Relaxed structures from a DFT study of Au on Ge's site at the Lomer edge dislocation in Ge (Fd-3m)

They can include metastable forms and reference structures, such as a clean host or a free molecule. Learned potentials proposed many of the starting structures, and made any amorphous part.

The defect in the dipole's cell (AuGe559, net moment 1 μB), relaxed in r2SCAN:
560
Lattice="19.962 -20.1924 -2.0262 19.9653 20.1924 1.9898 0 0 16.0607" pbc="T T T"
Ge 20.068 -18.032 -0.019
Ge 22.167 -16.586 -0.022
Ge 18.19 -16.546 -0.02
Ge 20.495 -12.267 -0.019
Ge 24.505 -12.262 -0.023
Ge 16.594 -12.211 -0.014
Ge 12.653 -12.11 -0.005
Ge 14.656 -10.781 -0.012
Ge 18.563 -10.791 -0.016
Ge 22.502 -10.814 -0.022
Ge 26.571 -10.834 -0.024
Ge 8.646 -6.782 -0.007
Ge 12.637 -6.781 -0.012
Ge 16.511 -6.617 -0.014
Ge 20.387 -6.491 -0.021
Ge 24.425 -6.435 -0.02
Ge 28.558 -6.282 -0.021
Ge 32.657 -6.283 -0.023
Ge 10.641 -5.482 -0.01
Ge 6.782 -5.273 -0.008
Ge 14.501 -5.273 -0.013
Ge 18.344 -5.061 -0.018
Ge 22.323 -5.031 -0.023
Ge 26.396 -4.932 -0.017
Ge 34.825 -4.947 -0.028
Ge 30.603 -4.737 -0.009
Ge 9.396 -1.316 -0.01
Ge 11.887 -1.316 -0.011
Ge 5.642 -0.825 -0.004
Ge 15.641 -0.823 -0.017
Ge 1.616 -0.748 -0.002
Ge 19.669 -0.745 -0.02
Ge 23.71 -0.686 -0.024
Ge 37.509 -0.689 -0.034
Ge 33.414 -0.552 -0.031
Ge 27.817 -0.547 -0.04
Ge 19.716 -19.441 1.99
Ge 22.344 -15.153 1.987
Ge 18.366 -15.13 1.99
Ge 20.402 -13.695 1.988
Ge 24.431 -13.731 1.984
Ge 16.526 -13.581 1.993
Ge 10.643 -9.44 1.998
Ge 14.657 -9.437 1.994
Ge 18.561 -9.397 1.991
Ge 22.5 -9.36 1.985
Ge 26.571 -9.327 1.983
Ge 30.607 -9.317 1.981
Ge 8.631 -8.114 2
Ge 12.653 -8.113 1.996
Ge 16.581 -7.988 1.993
Ge 20.485 -7.915 1.988
Ge 24.499 -7.905 1.984
Ge 28.581 -7.805 1.983
Ge 10.641 -4.18 1.997
Ge 6.87 -3.912 1.999
Ge 14.412 -3.912 1.995
Ge 18.155 -3.644 1.988
Ge 22.131 -3.598 1.982
Ge 26.25 -3.454 1.994
Ge 34.963 -3.484 1.977
Ge 30.605 -3.179 1.998
Ge 8.869 -2.604 1.997
Ge 12.412 -2.606 1.997
Ge 5.197 -2.222 2.004
Ge 16.083 -2.22 1.992
Ge 20.026 -2.152 1.99
Ge 24.035 -2.1 1.987
Ge 37.165 -2.105 1.975
Ge 28.199 -1.881 2.023
Ge 33.008 -1.942 1.994
Ge 8.279 1.972 2.001
Ge 13.005 1.973 1.993
Ge 4.118 2.114 2.005
Ge 17.167 2.115 1.989
Ge 21.181 2.161 1.983
Ge 25.113 2.242 1.969
Ge 36.084 2.23 1.973
Ge 28.851 2.459 1.952
Ge 32.453 2.598 1.978
Ge 10.641 3.246 1.997
Ge 6.311 3.501 2
Ge 14.973 3.5 1.993
Ge 19.081 3.606 1.988
Ge 23.052 3.655 1.979
Ge 26.879 3.837 1.989
Ge 34.42 3.931 1.954
Ge 30.603 4.087 2.01
Ge 8.622 7.839 2
Ge 12.668 7.838 1.997
Ge 16.748 7.926 1.993
Ge 20.76 7.92 1.988
Ge 24.673 7.96 1.99
Ge 28.598 8.085 1.989
Ge 10.644 9.351 1.999
Ge 14.68 9.355 1.996
Ge 18.752 9.372 1.992
Ge 22.699 9.385 1.988
Ge 26.594 9.41 1.986
Ge 30.609 9.412 1.982
Ge 24.738 13.574 1.984
Ge 16.832 13.744 1.994
Ge 20.865 13.695 1.99
Ge 22.903 15.128 1.987
Ge 18.926 15.158 1.991
Ge 20.066 -18.032 3.999
Ge 22.167 -16.587 3.995
Ge 18.189 -16.547 3.998
Ge 20.495 -12.267 3.996
Ge 24.505 -12.262 3.991
Ge 16.594 -12.211 4
Ge 12.653 -12.109 3.998
Ge 14.657 -10.781 4
Ge 18.563 -10.791 3.998
Ge 22.502 -10.813 3.993
Ge 26.571 -10.834 3.99
Ge 8.646 -6.782 4.007
Ge 12.637 -6.781 4.003
Ge 16.511 -6.616 4
Ge 20.387 -6.489 3.995
Ge 24.421 -6.435 3.99
Ge 28.557 -6.278 3.988
Ge 32.659 -6.284 3.985
Ge 10.641 -5.482 4.005
Ge 6.783 -5.273 4.007
Ge 14.501 -5.273 4.003
Ge 18.344 -5.06 3.997
Ge 22.322 -5.026 3.993
Ge 26.391 -4.931 3.99
Ge 34.826 -4.946 3.983
Ge 30.607 -4.74 3.987
Ge 9.395 -1.318 4.006
Ge 11.883 -1.318 4.005
Ge 5.647 -0.825 4.012
Ge 15.626 -0.825 4
Ge 1.63 -0.748 4.014
Ge 19.631 -0.749 3.998
Ge 23.612 -0.704 3.994
Ge 37.539 -0.687 3.981
Ge 33.469 -0.517 3.984
Ge 27.594 -0.395 3.985
Ge 7.871 0.555 4.009
Ge 13.406 0.556 4.002
Ge 3.777 0.695 4.013
Ge 17.493 0.697 3.998
Ge 21.498 0.753 3.995
Ge 35.673 0.828 3.981
Ge 25.418 0.859 3.992
Au 29.499 1.107 3.983
Ge 31.956 1.346 3.987
Ge 10.644 4.783 4.005
Ge 6.441 4.964 4.009
Ge 14.847 4.963 4.002
Ge 18.909 5.038 3.998
Ge 22.887 5.06 3.994
Ge 26.766 5.216 3.989
Ge 34.487 5.261 3.985
Ge 30.603 5.429 3.99
Ge 8.595 6.318 4.007
Ge 12.692 6.318 4.004
Ge 16.82 6.459 4.001
Ge 20.852 6.495 3.997
Ge 24.753 6.575 3.991
Ge 28.615 6.743 3.989
Ge 32.599 6.74 3.986
Ge 18.754 10.824 4
Ge 22.697 10.784 3.993
Ge 26.594 10.754 3.991
Ge 14.682 10.861 4.003
Ge 24.669 12.202 3.992
Ge 16.755 12.278 4.001
Ge 20.769 12.267 3.996
Ge 12.67 12.385 4.006
Ge 23.09 16.547 3.995
Ge 19.113 16.593 3.998
Ge 21.217 18.037 3.996
Ge 19.697 -19.442 6.005
Ge 22.345 -15.152 6.003
Ge 18.367 -15.129 6.006
Ge 20.403 -13.694 6.003
Ge 24.431 -13.73 5.999
Ge 16.539 -13.567 6.017
Ge 10.642 -9.441 6.009
Ge 14.657 -9.437 6.006
Ge 18.56 -9.398 6.006
Ge 22.5 -9.359 5.999
Ge 26.571 -9.327 5.996
Ge 30.607 -9.316 5.993
Ge 8.631 -8.114 6.014
Ge 12.653 -8.113 6.01
Ge 16.581 -7.988 6.007
Ge 20.485 -7.915 6.003
Ge 24.499 -7.905 5.997
Ge 28.581 -7.804 5.993
Ge 10.64 -4.181 6.013
Ge 6.87 -3.913 6.016
Ge 14.412 -3.913 6.012
Ge 18.153 -3.646 6.007
Ge 22.131 -3.598 6.003
Ge 26.25 -3.451 5.982
Ge 34.964 -3.484 5.99
Ge 30.606 -3.178 5.975
Ge 8.869 -2.605 6.014
Ge 12.412 -2.606 6.013
Ge 5.197 -2.223 6.019
Ge 16.082 -2.221 6.007
Ge 20.025 -2.153 6.005
Ge 24.035 -2.1 6
Ge 37.165 -2.106 5.986
Ge 28.201 -1.878 5.951
Ge 33.01 -1.944 5.974
Ge 8.279 1.972 6.017
Ge 13.005 1.973 6.01
Ge 4.117 2.114 6.021
Ge 17.167 2.115 6.007
Ge 21.181 2.161 6.007
Ge 25.113 2.241 6.015
Ge 36.083 2.23 5.991
Ge 28.85 2.458 6.018
Ge 32.451 2.6 5.995
Ge 10.641 3.246 6.014
Ge 6.311 3.5 6.017
Ge 14.973 3.5 6.011
Ge 19.081 3.606 6.008
Ge 23.053 3.655 6.01
Ge 26.877 3.838 5.989
Ge 34.42 3.932 6.017
Ge 30.6 4.088 5.97
Ge 8.621 7.839 6.014
Ge 12.668 7.838 6.012
Ge 16.748 7.926 6.009
Ge 20.76 7.92 6.004
Ge 24.673 7.96 5.992
Ge 28.598 8.084 5.99
Ge 10.644 9.351 6.013
Ge 14.681 9.355 6.01
Ge 18.752 9.373 6.007
Ge 22.699 9.385 5.998
Ge 26.595 9.41 5.997
Ge 30.608 9.412 5.993
Ge 24.738 13.574 5.999
Ge 16.832 13.745 6.009
Ge 20.865 13.696 6.004
Ge 22.904 15.129 6.002
Ge 18.927 15.159 6.006
Ge 20.057 -18.034 8.013
Ge 22.161 -16.587 8.01
Ge 18.18 -16.547 8.013
Ge 20.495 -12.266 8.011
Ge 24.506 -12.262 8.006
Ge 16.599 -12.202 8.022
Ge 12.65 -12.107 8.008
Ge 14.656 -10.78 8.011
Ge 18.568 -10.785 8.018
Ge 22.502 -10.813 8.007
Ge 26.571 -10.834 8.003
Ge 8.646 -6.785 8.023
Ge 12.636 -6.783 8.018
Ge 16.509 -6.62 8.018
Ge 20.387 -6.49 8.01
Ge 24.425 -6.432 7.999
Ge 28.558 -6.281 7.998
Ge 32.657 -6.283 7.994
Ge 10.64 -5.483 8.021
Ge 6.783 -5.275 8.023
Ge 14.5 -5.274 8.019
Ge 18.343 -5.063 8.014
Ge 22.324 -5.029 8.009
Ge 26.398 -4.929 7.994
Ge 34.825 -4.947 7.995
Ge 30.604 -4.737 7.983
Ge 9.396 -1.316 8.021
Ge 11.887 -1.317 8.021
Ge 5.642 -0.825 8.027
Ge 15.64 -0.823 8.015
Ge 1.616 -0.748 8.029
Ge 19.669 -0.746 8.014
Ge 23.71 -0.686 8.011
Ge 37.509 -0.69 7.995
Ge 33.415 -0.553 7.998
Ge 27.817 -0.548 8.016
Ge 7.868 0.554 8.024
Ge 13.414 0.555 8.017
Ge 3.769 0.695 8.028
Ge 17.514 0.696 8.014
Ge 21.552 0.751 8.012
Ge 25.587 0.829 8.008
Ge 35.636 0.829 7.995
Ge 31.883 1.311 7.999
Ge 10.644 4.783 8.021
Ge 6.441 4.964 8.024
Ge 14.847 4.963 8.018
Ge 18.908 5.039 8.015
Ge 22.882 5.064 8.015
Ge 26.756 5.235 7.991
Ge 34.5 5.285 8.015
Ge 30.6 5.431 7.974
Ge 8.595 6.319 8.022
Ge 12.692 6.318 8.02
Ge 16.819 6.46 8.017
Ge 20.849 6.498 8.015
Ge 24.741 6.588 7.998
Ge 28.615 6.749 7.995
Ge 32.597 6.745 7.989
Ge 18.754 10.824 8.015
Ge 22.698 10.784 8.005
Ge 26.594 10.753 8.003
Ge 14.682 10.861 8.017
Ge 24.67 12.202 8.006
Ge 16.755 12.279 8.016
Ge 20.769 12.267 8.01
Ge 12.67 12.385 8.017
Ge 23.091 16.546 8.011
Ge 19.114 16.592 8.015
Ge 21.218 18.037 8.011
Ge 29.393 1.283 8.062
Ge 19.693 -19.443 10.02
Ge 22.342 -15.152 10.017
Ge 18.365 -15.129 10.02
Ge 20.402 -13.694 10.018
Ge 24.43 -13.73 10.014
Ge 16.526 -13.581 10.023
Ge 10.641 -9.443 10.028
Ge 14.65 -9.444 10.025
Ge 18.564 -9.391 10.022
Ge 22.502 -9.358 10.012
Ge 26.573 -9.328 10.01
Ge 30.608 -9.317 10.007
Ge 8.63 -8.116 10.03
Ge 12.652 -8.115 10.026
Ge 16.578 -7.993 10.024
Ge 20.488 -7.911 10.019
Ge 24.502 -7.905 10.009
Ge 28.582 -7.806 10.006
Ge 10.642 -4.18 10.028
Ge 6.87 -3.912 10.03
Ge 14.415 -3.912 10.026
Ge 18.161 -3.644 10.02
Ge 22.144 -3.596 10.016
Ge 26.258 -3.489 10.014
Ge 34.959 -3.491 10.007
Ge 30.612 -3.226 10.008
Ge 8.87 -2.604 10.028
Ge 12.413 -2.606 10.028
Ge 5.195 -2.224 10.034
Ge 16.088 -2.222 10.022
Ge 20.036 -2.155 10.02
Ge 24.059 -2.107 10.016
Ge 37.158 -2.109 10.002
Ge 28.23 -1.973 10.015
Ge 32.99 -1.963 10.005
Ge 8.277 1.972 10.032
Ge 13.008 1.972 10.025
Ge 4.113 2.114 10.036
Ge 17.174 2.115 10.021
Ge 21.195 2.158 10.019
Ge 25.146 2.219 10.017
Ge 36.073 2.224 10.005
Ge 28.842 2.604 10.034
Ge 32.39 2.601 10.007
Ge 10.642 3.246 10.029
Ge 6.308 3.5 10.032
Ge 14.977 3.499 10.025
Ge 19.089 3.604 10.022
Ge 23.074 3.643 10.018
Ge 26.833 3.895 10.012
Ge 34.393 3.907 10.009
Ge 30.614 4.174 10.009
Ge 8.622 7.84 10.029
Ge 12.668 7.839 10.027
Ge 16.747 7.928 10.024
Ge 20.759 7.922 10.02
Ge 24.671 7.966 10.007
Ge 28.598 8.085 10.005
Ge 10.644 9.351 10.027
Ge 14.68 9.356 10.025
Ge 18.751 9.374 10.023
Ge 22.697 9.389 10.013
Ge 26.594 9.411 10.01
Ge 30.608 9.415 10.007
Ge 24.739 13.572 10.015
Ge 16.832 13.745 10.024
Ge 20.866 13.694 10.02
Ge 22.905 15.127 10.018
Ge 18.927 15.157 10.021
Ge 20.058 -18.033 12.027
Ge 22.161 -16.587 12.024
Ge 18.18 -16.547 12.027
Ge 20.496 -12.265 12.025
Ge 24.507 -12.261 12.021
Ge 16.599 -12.204 12.024
Ge 12.649 -12.108 12.046
Ge 14.656 -10.781 12.038
Ge 18.567 -10.786 12.025
Ge 22.505 -10.811 12.022
Ge 26.572 -10.832 12.02
Ge 8.646 -6.784 12.038
Ge 12.637 -6.782 12.034
Ge 16.51 -6.619 12.031
Ge 20.39 -6.488 12.026
Ge 24.421 -6.446 12.021
Ge 28.558 -6.294 12.018
Ge 32.661 -6.294 12.016
Ge 10.641 -5.483 12.036
Ge 6.783 -5.274 12.038
Ge 14.501 -5.274 12.033
Ge 18.345 -5.063 12.027
Ge 22.328 -5.028 12.025
Ge 26.392 -4.954 12.02
Ge 34.824 -4.952 12.014
Ge 30.609 -4.761 12.017
Ge 9.396 -1.316 12.036
Ge 11.888 -1.316 12.035
Ge 5.64 -0.825 12.042
Ge 15.644 -0.823 12.03
Ge 1.613 -0.748 12.044
Ge 19.675 -0.746 12.027
Ge 23.717 -0.691 12.024
Ge 37.504 -0.691 12.011
Ge 27.826 -0.552 12.019
Ge 33.403 -0.551 12.014
Ge 7.867 0.554 12.039
Ge 13.416 0.555 12.032
Ge 3.767 0.694 12.043
Ge 17.518 0.695 12.028
Ge 21.559 0.749 12.025
Ge 25.595 0.823 12.022
Ge 35.63 0.827 12.012
Ge 29.377 1.299 12.016
Ge 31.867 1.312 12.017
Ge 10.644 4.784 12.036
Ge 6.44 4.965 12.039
Ge 14.848 4.963 12.032
Ge 18.91 5.039 12.028
Ge 22.891 5.058 12.024
Ge 26.745 5.262 12.019
Ge 34.481 5.267 12.015
Ge 30.617 5.475 12.019
Ge 8.594 6.319 12.037
Ge 12.692 6.319 12.034
Ge 16.82 6.46 12.031
Ge 20.853 6.494 12.027
Ge 24.732 6.603 12.021
Ge 28.614 6.763 12.02
Ge 32.612 6.771 12.016
Ge 26.596 10.749 12.022
Ge 18.754 10.825 12.03
Ge 22.699 10.781 12.024
Ge 14.681 10.862 12.031
Ge 24.671 12.199 12.023
Ge 16.755 12.279 12.031
Ge 20.77 12.266 12.027
Ge 12.669 12.386 12.029
Ge 23.089 16.546 12.026
Ge 19.109 16.591 12.029
Ge 21.214 18.036 12.026
Ge 19.697 -19.442 14.035
Ge 22.345 -15.152 14.032
Ge 18.368 -15.128 14.034
Ge 20.404 -13.693 14.032
Ge 24.432 -13.73 14.029
Ge 16.538 -13.567 14.03
Ge 10.642 -9.441 14.047
Ge 14.657 -9.437 14.043
Ge 18.56 -9.399 14.036
Ge 22.501 -9.36 14.032
Ge 26.572 -9.329 14.03
Ge 30.608 -9.318 14.027
Ge 8.631 -8.115 14.046
Ge 12.653 -8.113 14.042
Ge 16.581 -7.989 14.039
Ge 20.485 -7.917 14.033
Ge 24.5 -7.907 14.032
Ge 28.582 -7.807 14.031
Ge 10.642 -4.18 14.043
Ge 6.87 -3.912 14.045
Ge 14.415 -3.911 14.041
Ge 18.161 -3.644 14.034
Ge 22.145 -3.596 14.032
Ge 26.258 -3.49 14.024
Ge 34.958 -3.491 14.022
Ge 30.612 -3.226 14.027
Ge 8.87 -2.604 14.043
Ge 12.414 -2.606 14.043
Ge 5.195 -2.223 14.049
Ge 16.088 -2.221 14.037
Ge 20.036 -2.155 14.035
Ge 24.059 -2.107 14.032
Ge 37.157 -2.108 14.019
Ge 28.23 -1.973 14.023
Ge 32.99 -1.963 14.023
Ge 8.277 1.972 14.046
Ge 13.008 1.972 14.039
Ge 17.174 2.115 14.035
Ge 21.195 2.158 14.031
Ge 25.146 2.22 14.027
Ge 36.074 2.224 14.019
Ge 28.843 2.605 13.997
Ge 32.391 2.601 14.026
Ge 10.642 3.246 14.043
Ge 6.308 3.5 14.046
Ge 14.977 3.5 14.04
Ge 19.09 3.604 14.035
Ge 23.074 3.643 14.032
Ge 26.834 3.895 14.026
Ge 34.393 3.907 14.021
Ge 30.615 4.174 14.029
Ge 8.622 7.841 14.044
Ge 12.667 7.84 14.042
Ge 16.746 7.929 14.038
Ge 20.758 7.922 14.032
Ge 24.671 7.965 14.036
Ge 28.598 8.084 14.034
Ge 10.644 9.352 14.043
Ge 14.678 9.358 14.04
Ge 18.75 9.374 14.036
Ge 22.697 9.388 14.035
Ge 26.594 9.41 14.033
Ge 30.607 9.415 14.029
Ge 24.739 13.572 14.03
Ge 16.833 13.742 14.04
Ge 20.866 13.694 14.036
Ge 22.904 15.127 14.033
Ge 18.926 15.157 14.036
Ge 4.113 2.114 14.05
Ge 13.414 0.555 16.047
Ge 17.514 0.697 16.043
Ge 21.552 0.751 16.038
Ge 25.587 0.83 16.036
Ge 35.636 0.83 16.028
Ge 29.392 1.284 15.971
Ge 31.883 1.312 16.034
Ge 14.846 4.964 16.047
Ge 18.907 5.04 16.041
Ge 22.881 5.065 16.034
Ge 26.757 5.235 16.047
Ge 34.5 5.283 16.016
Ge 12.691 6.319 16.049
Ge 16.818 6.46 16.045
Ge 20.847 6.499 16.039
Ge 24.742 6.587 16.045
Ge 28.616 6.749 16.046
Ge 32.597 6.744 16.044
Ge 18.754 10.823 16.045
Ge 22.698 10.783 16.042
Ge 26.594 10.753 16.04
Ge 24.67 12.201 16.038
Ge 16.755 12.277 16.048
Ge 20.769 12.266 16.043
Ge 23.089 16.546 16.041
Ge 19.109 16.591 16.044
Ge 21.213 18.036 16.041
Ge 7.868 0.555 16.054
Ge 3.769 0.695 16.058
Ge 10.643 4.784 16.05
Ge 6.441 4.965 16.054
Ge 30.599 5.429 16.066
Ge 8.595 6.32 16.052
Ge 14.681 10.862 16.05
Ge 12.669 12.385 16.055
